Formula, Space group, System, Functional, Calculated bandgap energy [eV], experimental value
Pb2HgI6, P3m1, -, HSE06@PBE, 1.9, -
HfZrO4 (HZO), #109, -, HSE06, 5.5, -
AlP, P63/mmc, -, rVV10, 1.0, "AlP (zinc blende, F-43m): band gap 2.43 eV (298 K)"
Ba3SrO4, Pm-3m, +2.25% shear strain between [110] and [001], PBE0@PBE, 4.4, -